Computed values

LiY2Os in Fm-3m, (110) surface / r²SCAN+rVV10 / E_vac − EF 3.48 eV
magnesium orthotellurate in R3̄ / hybrid DFT (HSE06) / calculated bandgap 5.10 eV
HfCu4In in P-6m2 / DFT (r2SCAN) / calculated density 10.46 g/cc / formation energy with respect to competing phases 4 meV per atom / E_coh per atom 4.20 eV atom⁻¹ / density of states at the Fermi energy 0.36 per eV per atom
germanium(II) telluride in Pnma / r²SCAN+D4 / calculated density 5.79 g/cc / formation energy with respect to competing phases 47 meV per atom [observed: GeTe (R3m): density = 6.2 g/cm³]
BaPdAl in Cmcm / DFT (r2SCAN) / volume per atom 24.3 Å³/atom
sudburyite (palladium monoantimonide) in P6₃/mmc / DFT (r2SCAN) / calculated density 9.19 g/cc / formation energy with respect to competing phases -33 meV per atom / E_coh per atom 3.75 eV atom⁻¹ / density of states at the Fermi energy 0.41 per eV per atom [observed: density = 9.41 g/cm³ (sudburyite, X-ray density)]
SmNi₄Sb in Cmmm / DFT (PBEsol) (remark: 4f moments left out) / magnetic moment 0.00 Bohr magnetons per atom
KZnSb in P63/mmc, (11-21) surface / r²SCAN+rVV10 / surface energy γ 0.60 J/m2
ZnSnS₃ in Cmc2₁ / r²SCAN+rVV10 / ΔEf -0.60 eV atom⁻¹
PbIO₂Cl in I4mm / rev-vdW-DF2 / volume per atom 20.3 Å³/atom
Li₂Ir in P6/mmm / DFT (PBE) / volume per atom 13.4 Å³/atom
YBiO₄ in P4/nbm / r²SCAN+rVV10 / calculated smallest direct band-gap energy Eg,dir 1.36 eV